Simulation summary

crystal	space group	case	functional	mean electron effective mass [electron masses]
trigonal LaO₃Y	P3m1	-	WC	0.98
trigonal AlGaInP₃	P3m1	-	r2SCAN+D3(BJ)	0.16
trigonal Li₂N₂Zr	P3̄m1	-1.6% biaxial strain in the (0001) plane	r2SCAN meta-GGA	0.69
orthorhombic AlGaPSb	Pmm2	-	DFT (PBE)	0.16